Calculated properties

clean Cu(111), reaction [C6H5S]* + HfCp(NMe2)3 → NMe2* + [C6H5S]Hf(C5H5)(NMe2)2 (HfCp(NMe2)3 = (cyclopentadienyl)tris(dimethylamido)hafnium) at a full inhibitor layer of benzenethiol (bound by PhSH → C6H5S* + ½ H2; 5.4 per nm²), 1.48 nm² of surface per supercell / r2SCAN+rVV10 (remark: not checked against measurements; a surface atom is drawn up, over an unknown barrier) / energy of the adsorbed products relative to the separated reactants 1.17 eV / overall reaction energy, separated reactants to separated products 2.70 eV
SiH2(NHtBu)2 adsorbed on bare Si(100), with buckled dimers (p(2×2)), undissociated, 0.42 molecules/nm² / r2SCAN+rVV10 (remark: at best metastable, as a reacted form is lower in r2SCAN+rVV10) / shortest N(adsorbate)-Si(surface) bond length 1.96 Å / largest change in Si-N bond length on adsorption 0.152 Å / largest change in C-N bond length on adsorption 0.081 Å / largest change in N-H bond length on adsorption 0.023 Å
amorphous InGaZnO$_{4}$ with a low mass density of 4.75 g cm⁻³, In atom (bonded to 5 O; 3.05 Å from the defect) at interstitial H (charge -1; as H on metal; nearest metals In at 1.8 Å, Ga at 3.0 Å, Ga at 3.0 Å, In at 3.0 Å and Zn at 3.1 Å) / HSE06 on r2SCAN geometries (remark: such values missed their lab check, which had only other elements; a learned potential made the glass; usually not the lowest form at this charge) / QCC C_Q for In-115 317 MHz
the reaction HI* → H* + I* on Mo(321) / RPBE//rev-vdW-DF2 (remark: not checked against measurements) / ΔE of reaction with adsorbates at infinite separation -2.46 eV
gaseous HfCl3(NEtMe)⁻, doublet, anion of: trichloro(ethylmethylamido)hafnium / ωB97X-D3(BJ) / largest ∠Cl–Hf–N 135 °
CHCC* → CHC* + C* on Si-terminated PtSi(011) (b < a < c setting) / harmonic transition-state theory on optB88-vdW//rev-vdW-DF2 (remark: the same calculation in rev-vdW-DF2 missed its lab check on barriers; the surface itself rearranges) / log10 of the forward rate constant in s⁻¹ at 200 °C -13.7 / log10 of the forward rate constant in s⁻¹ at 300 °C -9.2 / log10 of the forward rate constant in s⁻¹ at 400 °C -6.0 / log10 k$_{b}$ (s⁻¹ per site, unit coverages) at 300 °C 2.0
gaseous Ta(NEtMe)2⁺, triplet, rearranged, cation of: bis(ethylmethylamido)tantalum / r2SCAN-D4//ωB97X-D3(BJ) (remark: the singlet is spin-contaminated, so the true gap may differ much; a ground state's spin is unsure) / ΔE$_{elec}$(singlet − triplet) 0.12 eV
the reaction CH3NHCH2* → CH3NHCH* + H* on Ru(0001) / rev-vdW-DF2 (remark: this method missed its lab check) / intrinsic activation energy of the surface step, from the adsorbed reactant 0.34 eV
PbSe$_{2}$Ta (space group P$\bar{6}$m2, #187), r²SCAN geometry / r2SCAN + Boltzmann transport with a constant mean free path (remark: this method missed its lab check; the lattice has imaginary phonons at 295 K in one or more functionals; a component's sign depends on the scattering that is assumed; so anisotropic that a polycrystal's value can lie far from the mean) / ordinary Hall coefficient R$_{0}$ at 295 K in a weak field parallel to a (negative for electron-like carriers) 5.11 ×10⁻¹⁰ m³/C / ordinary weak-field Hall coefficient at 295 K with the field along the c axis (negative for electron-like carriers) 3.56 ×10⁻¹⁰ m³/C / 295 K ordinary Hall coeff. (low field, avg. over directions, − for electrons, + for holes) 4.59 ×10⁻¹⁰ m³/C
AlAu (space group P2$_{1}$/m, #11), r2SCAN-relaxed structure, b < a < c / HSE06 + Boltzmann transport with a constant mean free path (remark: not checked against measurements) / transverse ordinary magnetoresistance Δρ/ρ$_{0}$ (three-axis mean, B × mean free path = 100 T·nm) 2.0 % / transverse ordinary magnetoresistance Δρ/ρ$_{0}$ (three-axis mean, B × mean free path = 1000 T·nm) 44 % / longitudinal orbital magnetoresistance Δρ/ρ at Bℓ = 100 T nm, averaged over three axes 0.70 % / longitudinal orbital magnetoresistance Δρ/ρ at Bℓ = 1000 T nm, averaged over three axes 15 %
the gas-phase protolysis AlF3 + N2H4 → Al(NH2NH)F2 + HF / ωB97X-D3(BJ) / new Al–N bond length in the first product 1.79 Å / Mayer bond order (MBO) of the newly formed Al–N bond in the first product 1.49 / Hirshfeld atomic charge of aluminum in product 1 0.66 e / r_H–F (new bond in product 2) 0.93 Å / Mayer bond index for the H-F bond formed in the second product 0.97
ZnO (zinc monoxide) (space group P6$_{3}$mc, #186), O-site I at an IDB* on the (10$\bar{1}$0) plane, q = +1 / HSE06 on r2SCAN geometries (remark: not checked against measurements) / E$_{seg}$ at the site nearest the fault plane, negative for binding -0.013 eV / minimum segregation energy among sites near the fault, negative if attractive -0.068 eV